DFT (PBEsol) predicts that Cu2GeS3 (#44) has a volume of 18.0 Å³/atom.

DFT (PBEsol) predicts that Zr3Ge3Ta2C2 (Fmmm) has a formation energy of 0.33 eV/atom.